- In-Zn-O in the amorphous phase (In:Zn at. ratio 1:2), Zn atom (neighbours O at 1.91, 1.95, 1.96 and 2.07 Å; nearest metal Zn at 2.78 Å), pristine structure from quench run 4: r2SCAN ΔSCF (remark: not checked against measurements; a learned potential made the glass) core-level Zn 2p binding-energy shift (relative to its element's mean in the defect-free film) -0.06 eV
- amorphous In-Zn oxide (In:Zn = 1:5), Zn atom (neighbours O at 1.94, 1.96, 1.99 and 2.07 Å; nearest metal Zn at 2.76 Å; 2.83 Å from the defect) at interstitial H (charge +1; as a hydroxyl; nearest metals In at 2.5 Å, Zn at 2.5 Å, Zn at 2.6 Å, Zn at 2.8 Å and Zn at 2.8 Å): HSE06 ΔSCF on r2SCAN geometries (remark: not checked against measurements; a learned potential made the glass; includes a lasting rearrangement of the glass; without the cell's charged background, about 0.2 eV higher per unit of positive charge) core-level Zn 2p binding-energy shift (relative to its element's mean in the defect-free film) 0.04 eV